Calculated properties

Compound, Symmetry, System, Functional, Remark, ω_max(Γ) [cm-1]
Sn3Y, Fm-3m, on the lattice of YCd3, PW91, without LO-TO splitting, 148
MoWSe4, -, "ultrathin sheet, +0.75% uniaxial strain in its plane, at right angles to a shortest lattice vector", GFN1-xTB (tight binding), without LO-TO splitting, 307
InCaRbP2, P-4m2, +2.4% biaxial strain in the (001) plane, MACE-MPA-0 (machine-learned potential), without LO-TO splitting, 263
Li2ZnCdP2, P-4m2, "+2% uniaxial strain along [100], other dimensions held", CHGNet 0.3.0 (machine-learned potential), without LO-TO splitting, 293